DFT results

We ran WC on Sc₂Zr₂CoNiZn₂ in I4mm (remark: doubtful: it includes the strain energy of another functional's geometry) and found that its energy of mixing from ScZrCoZn and ScZrNiZn in the P4mm structure is -6.693 meV/atom.
When Sc2Hf2O7 in Fd-3m is calculated with r²SCAN, the density is 7.056 g/cm³, the mean distance to the nearest neighbour is 2.091 Å, the lattice constant a is 10.17 Å and the mean distance from the Sc site to its 8 nearest neighbours is 2.336 Å.